Calculated properties

r2SCAN+rVV10 run on Ba2SiSe5 [Cm] finished: elastic stiffness constant C46 = -1.9 GPa
r2SCAN meta-GGA run on Y6MgRu2 [Immm] finished: elastic stiffness constant C11 = 88.1 GPa, elastic stiffness constant C12 = 38.2 GPa, elastic stiffness constant C13 = 43.3 GPa, elastic stiffness constant C22 = 85.5 GPa, elastic stiffness constant C23 = 42.5 GPa, elastic stiffness constant C33 = 106 GPa